## O3 S1 Si2 (C2, monoclinic), C2-ordered, unlike-pair fraction 38%
DFT (r2SCAN) results
theoretical band gap: 5.20 eV

## CaGe2O5 (P-1)
DFT (r2SCAN) results
mean electron effective mass: 0.35 m_e